First-principles data

r²SCAN+rVV10 gives amorphous Al<sub>2</sub>O<sub>3</sub> with 7.2 F per nm², with adsorbed BCl<sub>3</sub> (coverage 0.90 per nm², intact) (remark: partly dissociated, with a bond stretched by over 18%; one small patch, and a learned potential made the glass; the surface is metastable, as it has a lower form; at best metastable, as a reacted form is lower in r2SCAN+rVV10; a bond of the surface opens) a shortest Cl_ads–Al_surf bond distance of 2.25 Å, a shortest B_ads–O_surf bond distance of 1.41 Å and a maximum change in B–Cl bond length upon adsorption of 0.341 Å.